* *CH₃OH → *CH₃O + *H on CH₂CHCH₂*-precovered Mo(321), 2.7 CH₂CHCH₂* nm⁻², 1.11 nm² cell: optB88-vdW//rev-vdW-DF2 (remark: the same calculation in rev-vdW-DF2 missed its lab check on clean surfaces' barriers; any barrier to entering the layer is left out) TS energy vs. gas-phase reactant -0.66 eV
* CH₃OH* → CH₂OH* + H* on Ru(0001) at a p-cymene precoverage of 0.6 nm⁻², 1.59 nm² cell, cymene: p-cymene: optB88-vdW//rev-vdW-DF2 (remark: the same calculation in rev-vdW-DF2 missed its lab check on clean surfaces' barriers; any barrier to entering the layer is left out) TS energy vs. gas-phase reactant 0.06 eV